Q: What does r²SCAN give for the (001) facet of Al3Fe2 (I4/mmm)?
A: The surface energy σ is 1.21 J/m².